Simulation summary

In2TeS4 (I4/m, No. 87) / r2SCAN, harmonic / r2SCAN wavenumber of the lowest Γ-point optical phonon (negative when imaginary): 62 1/cm / highest Γ-point phonon frequency without LO-TO splitting (r2SCAN): 355 1/cm / lowest wavenumber of the cell-doubling phonons calculated with r2SCAN (negative if imaginary): 34 1/cm / largest-magnitude imaginary frequency in the r2SCAN phonon spectrum (shown as negative, 0 if none): 0 1/cm / ω_max (r2SCAN): 355 1/cm / average phonon frequency ⟨ω⟩ calculated with r2SCAN: 179 1/cm
YCoNi (Imma) / r2SCAN, harmonic / r2SCAN wavenumber of the lowest Γ-point optical phonon (negative when imaginary): 116 1/cm / highest Γ-point phonon frequency without LO-TO splitting (r2SCAN): 248 1/cm / lowest wavenumber of the cell-doubling phonons calculated with r2SCAN (negative if imaginary): 52 1/cm / largest-magnitude imaginary frequency in the r2SCAN phonon spectrum (shown as negative, 0 if none): 0 1/cm / ω_max (r2SCAN): 248 1/cm / average phonon frequency ⟨ω⟩ calculated with r2SCAN: 158 1/cm
InB3O6 (Ibam, No. 72) / r2SCAN, harmonic / r2SCAN wavenumber of the lowest Γ-point optical phonon (negative when imaginary): 92 1/cm / highest Γ-point phonon frequency without LO-TO splitting (r2SCAN): 1414 1/cm / lowest wavenumber of the cell-doubling phonons calculated with r2SCAN (negative if imaginary): -25 1/cm / largest-magnitude imaginary frequency in the r2SCAN phonon spectrum (shown as negative, 0 if none): -25 1/cm / ω_max (r2SCAN): 1542 1/cm
Pb2Mg(BO3)2 (C2/m) / r2SCAN, harmonic / r2SCAN wavenumber of the lowest Γ-point optical phonon (negative when imaginary): 40 1/cm / highest Γ-point phonon frequency without LO-TO splitting (r2SCAN): 1248 1/cm / lowest wavenumber of the cell-doubling phonons calculated with r2SCAN (negative if imaginary): -24 1/cm / largest-magnitude imaginary frequency in the r2SCAN phonon spectrum (shown as negative, 0 if none): -24 1/cm / ω_max (r2SCAN): 1339 1/cm
Ti7Rh (Im-3m, No. 229) / r2SCAN, harmonic / r2SCAN wavenumber of the lowest Γ-point optical phonon (negative when imaginary): 34 1/cm / highest Γ-point phonon frequency without LO-TO splitting (r2SCAN): 264 1/cm / lowest wavenumber of the cell-doubling phonons calculated with r2SCAN (negative if imaginary): 64 1/cm / largest-magnitude imaginary frequency in the r2SCAN phonon spectrum (shown as negative, 0 if none): 0 1/cm / ω_max (r2SCAN): 264 1/cm / average phonon frequency ⟨ω⟩ calculated with r2SCAN: 163 1/cm
double perovskite Sr2YTaO6 / r2SCAN, harmonic / r2SCAN wavenumber of the lowest Γ-point optical phonon (negative when imaginary): 87 1/cm / highest Γ-point phonon frequency without LO-TO splitting (r2SCAN): 800 1/cm / lowest wavenumber of the cell-doubling phonons calculated with r2SCAN (negative if imaginary): 62 1/cm / largest-magnitude imaginary frequency in the r2SCAN phonon spectrum (shown as negative, 0 if none): 0 1/cm / ω_max (r2SCAN): 800 1/cm / average phonon frequency ⟨ω⟩ calculated with r2SCAN: 300 1/cm